DFT results

DFT-r2SCAN predicts that the (010) surface of BaN3Cl (space group P21/m) (4.4 Å film) has a surface energy of 0.30 J m-2.

MS-B86bl predicts that Rh substituting for Pt (site 3 of 3) in Pt3Al (space group P4/mbm) (1 in 24) has a near-Fermi-level density of states (DOS, window half-width ≈ 0.4 eV) of 0.549 states/eV per atom.

DFT-PBEsol gives the (11-20) surface of CdHgS2 (space group P3m1) (4.1 Å film) a surface energy of 0.26 J m-2.

DFT (LDA) predicts that the (100) surface of CdHgOSe (space group Pca21) (10.0 Å film) (remark: doubtful: it includes the strain energy of another functional's geometry) has a surface energy of 0.48 J m-2.

DFT-r2SCAN predicts that W substituting for Ti in ilmenite NiTiO3 (space group R-3) (1 in 8) (remark: not the ground state; doubtful) has a cell spin magnetic moment of 14 μB and a maximum atom-resolved spin moment of 1.651 μB.

DFT-r2SCAN predicts that the (001) surface of zirconium germanide (Zr2Ge) (space group P4/nmm, no. 129) (thickness t = 7.7 Å) has a surface energy of 1.80 J m-2.

EAM (force field) gives the (11-20) surface of Ag3Cu (space group P-6m2) (7.0 Å film) (remark: doubtful: the cells may differ in a second way, such as a distortion that only some of them made, so their differences needn't come from the stated change) a surface energy of 1.10 J m-2.

HSE06+D3(BJ) predicts that a two-dimensional (2D) nanosheet of NbOBr2 (space group P-1, no. 2) (1-layer slab) has an electron affinity χ of 4.57 eV.

PET-OMat-S+D3(BJ) (machine-learned potential) predicts that Hg2Zn3S5 (space group Imm2) has a formation enthalpy of -0.58 eV atom⁻¹.

r2SCAN+D3(BJ) gives indium telluride (In2Te3) (space group P1, no. 1) (remark: doubtful) a formation enthalpy of -0.38 eV atom⁻¹. When In2Te3 (F-43m) is measured, the formation enthalpy is -191.6 kJ/mol (298.15 K).

DFT-HSE06 predicts that intermetallic NbIr(001) (space group Pmma, no. 51) (thickness t = 9.6 Å) has a work function φ of 4.42 eV.

DFT-HSE06 gives TiTa2Si2 (space group P4/mbm) (remark: doubtful: it includes the strain energy of another functional's geometry) a formation enthalpy of -0.79 eV atom⁻¹.